DFT results

Crystal & System & Theory & Remark & Result \\
\hline
bare m-HfO$_2$(001) surface & ordered monolayer of the amine C10H6F17N (R-NH2 → RNH2*, R = 1H,1H,2H,2H-perfluorodecyl), 3.79 molecules per nm², 1 per cell & optB88-vdW on rev-vdW-DF2 geometries & this kind of calculation missed its lab check; such changes were mostly too negative & work function shift relative to the uncoated surface, from the vacuum potential step in the absence of band bending -1.54 eV \\
bare Cu(100) & ordered monolayer of the phosphonic acid C12H27O3P (R-PO(OH)2 → RPO3* + H2, R = dodecyl), 4.51 molecules per nm², 2 per cell & optB88-vdW on rev-vdW-DF2 geometries & this kind of calculation missed its lab check; such changes were mostly too negative; noisy by about 0.05 eV & work function change upon coating 0.00 eV \\
clean alpha-Al$_2$O$_3$ (0001) & ordered monolayer of the carboxylic acid C13H10O2 (R-COOH → RCOO* + H*, R = biphenyl-4-yl, H* on a surface anion), 5.11 molecules per nm², 2 per cell & optB88-vdW on rev-vdW-DF2 geometries & this kind of calculation missed its lab check; such changes were mostly too negative & work function shift relative to the uncoated surface, from the vacuum potential step in the absence of band bending -1.03 eV \\
bare W(110) substrate & ordered monolayer of the phosphonic acid C18H39O3P (R-PO(OH)2 → RPO3* + H2, R = octadecyl), 3.54 molecules per nm², 1 per cell & rev-vdW-DF2 & this kind of calculation missed its lab check; such changes were mostly too negative & work function change upon coating -1.61 eV \\
H/Si(111) (1 ML, on-top sites) & ordered monolayer of the alkene C8H8 (Si-H* + R-CH=CH2 → Si-CH2CH2R*, R = phenyl), 3.91 molecules per nm², 2 per cell & optB88-vdW on rev-vdW-DF2 geometries & this kind of calculation missed its lab check; such changes were mostly too negative & work function shift relative to the uncoated surface, from the vacuum potential step in the absence of band bending -0.51 eV \\
bare Mo(110) & ordered monolayer of the phosphonic acid C12H24F3O3P (R-PO(OH)2 → RPO3H* + ½ H2, R = 12,12,12-trifluorododecyl), 3.58 molecules per nm², 1 per cell & BEEF-vdW on rev-vdW-DF2 geometries & this kind of calculation missed its lab check; such changes were mostly too negative & work function change upon coating -0.75 eV \\
clean (100) facet of TiN & ordered monolayer of the carboxylic acid C11H5F17O2 (R-COOH → RCOO* + ½ H2, R = 1H,1H,2H,2H-perfluorodecyl), 3.74 molecules per nm², 2 per cell & rev-vdW-DF2 & this kind of calculation missed its lab check; such changes were mostly too negative & work function change upon coating 2.24 eV \\
α-cristobalite SiO$_2$(101) slab with a single-silanol surface coverage of 4.9 per nm² & ordered monolayer of the silanetriol C7H10O3Si (O-H* + R-Si(OH)3 → O-Si(OH)2R* + H2O, R = benzyl), 4.9 molecules per nm², 2 per cell & optB88-vdW on rev-vdW-DF2 geometries & this kind of calculation missed its lab check; such changes were mostly too negative; the silanes aren't cross-linked & work function shift relative to the uncoated surface, from the vacuum potential step in the absence of band bending -0.01 eV \\
bare rutile TiO2(110) & ordered monolayer of the phosphonic acid C12H27O3P (R-PO(OH)2 → RPO3H* + H*, R = dodecyl, H* on a surface anion), 2.61 molecules per nm², 1 per cell & rev-vdW-DF2 & this kind of calculation missed its lab check; sensitive to the slab's thickness; such changes were mostly too negative & work function shift relative to the uncoated surface, from the vacuum potential step in the absence of band bending -1.17 eV \\
bare Co(0001) substrate & ordered monolayer of the phosphonic acid C6H7O3P (R-PO(OH)2 → RPO3* + H2, R = phenyl), 3.17 molecules per nm², 1 per cell & optB88-vdW on rev-vdW-DF2 geometries & this kind of calculation missed its lab check; such changes were mostly too negative; noisy by about 0.05 eV & work function change upon coating -1.60 eV \\
clean (111) facet of Cu$_2$O & ordered monolayer of the phosphonic acid C2H7O3P (R-PO(OH)2 → RPO3H* + H*, R = ethyl, H* on a surface anion), 3.23 molecules per nm², 1 per cell & BEEF-vdW on rev-vdW-DF2 geometries & this kind of calculation missed its lab check; such changes were mostly too negative; a non-stoichiometric surface may be more stable; includes a rearrangement of the surface & work function shift relative to the uncoated surface, from the vacuum potential step in the absence of band bending -0.87 eV \\
bare m-WO$_3$(001) surface & ordered monolayer of the thiol C11H22S (R-SH → RS* + H*, R = undec-10-enyl, H* on a surface anion), 3.69 molecules per nm², 2 per cell & rev-vdW-DF2 & this kind of calculation missed its lab check; such changes were mostly too negative; protons moved, so the layer isn't quite the equation's product & work function shift relative to the uncoated surface, from the vacuum potential step in the absence of band bending -1.71 eV \\
bare Ag(111) substrate & ordered monolayer of the carboxylic acid C5H10O2 (R-COOH → RCOO* + ½ H2, R = butyl), 3.97 molecules per nm², 2 per cell & BEEF-vdW on rev-vdW-DF2 geometries & this kind of calculation missed its lab check; such changes were mostly too negative & work function change upon coating -0.04 eV \\
clean (10-10) facet of GaN & ordered monolayer of the thiol C18H38S (R-SH → RS* + H*, R = octadecyl, H* on a surface anion), 2.43 molecules per nm², 2 per cell & optB88-vdW on rev-vdW-DF2 geometries & this kind of calculation missed its lab check; such changes were mostly too negative & work function shift relative to the uncoated surface, from the vacuum potential step in the absence of band bending -0.78 eV \\
bare Ta(110) substrate & ordered monolayer of the thiol C8H18S (R-SH → RS* + ½ H2, R = octyl), 5.21 molecules per nm², 2 per cell & BEEF-vdW on rev-vdW-DF2 geometries & this kind of calculation missed its lab check; such changes were mostly too negative & work function change upon coating -2.52 eV \\